Computed values

| Compound | System | Functional | Remark | Result |
|---|---|---|---|---|
| reaction Ti(CH3NCH2)(N(CH3)2)3* → Ti(N(CH3)2)3* + CH3NCH2* on Si/Ti-terminated Ti5Si3(0001) | - | r2SCAN+rVV10//rev-vdW-DF2 | the same calculation in rev-vdW-DF2 missed its lab check; run without spin, with rev-vdW-DF2's change with spin added; the program warned about an electronic state; no saddle, as the path falls straight to the products | energy of the proposed path's top above the adsorbed reactant 0.09 eV |
| reaction AlH3(N(CH3)3)* → AlH3* + N(CH3)3* on Al/Co-terminated CoAl(110) precovered with 3.3 PF3 per nm² | A = 0.91 nm² | RPBE//rev-vdW-DF2 | no saddle, and the path may rise further | energy of the proposed path's top above the adsorbed reactant 0.36 eV; energy of the proposed path's top relative to the gas-phase reactant -1.63 eV |
| AlI3* → AlI2* + I*, Al/Ni-terminated NiAl(110), 1.2 iPr-amd nm⁻² precoverage | 1.64 nm² cell, iPr-amd: N,N'-diisopropylacetamidinate | r2SCAN+rVV10//rev-vdW-DF2 | the same calculation in rev-vdW-DF2 missed its lab check on clean surfaces' barriers; a bond is so stretched that an adsorbate may be little more than its pieces; an adsorbed state may be short-lived; it may split as it lands; no saddle was found on the path | energy of the proposed path's top above the adsorbed reactant 0.08 eV |
| reaction Rh(MeCp)(chd)* → Rh(chd)* + (MeCp)* on Rh(211) precovered with 1.7 (MeCp) per nm² | 1.78 nm² cell, chd: 1,3-cyclohexadiene | optB88-vdW//rev-vdW-DF2 | the same calculation in rev-vdW-DF2 missed its lab check on clean surfaces' barriers; an adsorbed state may be short-lived; the layer has a lower arrangement that the search missed; the barrier may be far too high, as the top wasn't joined to the reactant; no saddle, as the path falls straight to the products | energy of the proposed path's top above the adsorbed reactant 0.48 eV |
| decomposition of adsorbed (CH3)2NNH2 to adsorbed N(CH3)2 and adsorbed NH2 on the Pt(111) surface | - | RPBE//rev-vdW-DF2 | no saddle was found on the path | energy of the proposed path's top above the adsorbed reactant 0.77 eV; energy of the proposed path's top relative to the gas-phase reactant 0.16 eV |
| dissociation of adsorbed Al(CH3CH(CH2)CH3)2(Cp) into Al(CH3CH(CH2)CH3)2 and Cp, both adsorbed, on Al-terminated RuAl(100) | - | r2SCAN+rVV10//rev-vdW-DF2 | the same calculation in rev-vdW-DF2 missed its lab check; an adsorbate's ring lies on the surface, and has nearly left its metal; no saddle, and the path may rise further | energy of the proposed path's top above the adsorbed reactant 0.19 eV |
| dissociation step *Hf(HF)(NH)F2 → *Hf(NH)F2 + *HF on the (100) facet of HfN terminated by both Hf and N | - | rev-vdW-DF2 | this method missed its lab check; freeing the products takes more than this barrier; no saddle, as the path falls straight to the products; a reactant or product has no intact minimum; the top lies below the separated reactants or products | energy of the proposed path's top above the adsorbed reactant -0.10 eV |